Simulation summary

r²SCAN+rVV10 run on monoclinic FrCu₂BrCl₂ (space group P2₁/m) finished: principal EFG component V_zz at the Fr site = -6.87 ×10²¹ V/m², asymmetry parameter η of the Fr EFG tensor = 0.46, principal EFG component V_zz at the Cu site = -3.82 ×10²¹ V/m², asymmetry parameter η of the Cu EFG tensor = 0.86, unsigned quadrupole coupling constant (QCC) of Cu = 20.3 MHz, highest pure quadrupole resonance frequency of copper = 11.3 MHz
DFT-r2SCAN run on orthorhombic NiIn₂ (space group Fddd) finished: principal EFG component V_zz at the Ni site = -2.23 ×10²¹ V/m², asymmetry parameter η of the Ni EFG tensor = 0.23, unsigned quadrupole coupling constant (QCC) of Ni = 8.74 MHz, highest pure quadrupole resonance frequency of nickel = 4.41 MHz
DFT-r2SCAN run on Y3Mg3RhPd2 (space group P-62m) finished: principal EFG component V_zz at the Rh site = 2.48 ×10²¹ V/m², asymmetry parameter η of the Rh EFG tensor = 0.00, principal EFG component V_zz at the Pd site = 6.22 ×10²¹ V/m², asymmetry parameter η of the Pd EFG tensor = 0.00, unsigned quadrupole coupling constant (QCC) of Pd = 99.2 MHz, highest pure quadrupole resonance frequency of palladium = 29.8 MHz
DFT-r2SCAN run on tetragonal K₂Li₂SeS (space group P4mm) finished: principal EFG component V_zz at the Li site = 0.066 ×10²¹ V/m², asymmetry parameter η of the Li EFG tensor = 0.93, unsigned quadrupole coupling constant (QCC) of Li = 0.064 MHz, highest pure quadrupole resonance frequency of lithium = 0.036 MHz, principal EFG component V_zz at the Se site = 2.88 ×10²¹ V/m², asymmetry parameter η of the Se EFG tensor = 0.00
DFT-r2SCAN run on hexagonal Hf₄C₂TeS (space group P-6m2) finished: principal EFG component V_zz at the C site = 0.23 ×10²¹ V/m², asymmetry parameter η of the C EFG tensor = 0.00, principal EFG component V_zz at the Te site = 16.2 ×10²¹ V/m², asymmetry parameter η of the Te EFG tensor = 0.00, principal EFG component V_zz at the S site = 2.08 ×10²¹ V/m², asymmetry parameter η of the S EFG tensor = 0.00
r²SCAN+rVV10 run on Tl4Ce3InSe8 (space group R-3m) finished: principal EFG component V_zz at the In site = -0.28 ×10²¹ V/m², asymmetry parameter η of the In EFG tensor = 0.00, unsigned quadrupole coupling constant (QCC) of In = 5.28 MHz, highest pure quadrupole resonance frequency of indium = 0.879 MHz
DFT-r2SCAN run on rhombohedral Sc₄RhInGa₂ (space group R-3m) finished: principal EFG component V_zz at the Rh site = 6.29 ×10²¹ V/m², asymmetry parameter η of the Rh EFG tensor = 0.00, principal EFG component V_zz at the In site = -3.62 ×10²¹ V/m², asymmetry parameter η of the In EFG tensor = 0.00, unsigned quadrupole coupling constant (QCC) of In = 67.6 MHz, highest pure quadrupole resonance frequency of indium = 11.3 MHz
r²SCAN+rVV10 run on hexagonal Y₆ZnSb₂ (space group P-62m) finished: principal EFG component V_zz at the Zn site = -2.40 ×10²¹ V/m², asymmetry parameter η of the Zn EFG tensor = 0.00, unsigned quadrupole coupling constant (QCC) of Zn = 7.07 MHz, highest pure quadrupole resonance frequency of zinc = 2.12 MHz, principal EFG component V_zz at the Sb site = -0.65 ×10²¹ V/m², asymmetry parameter η of the Sb EFG tensor = 0.00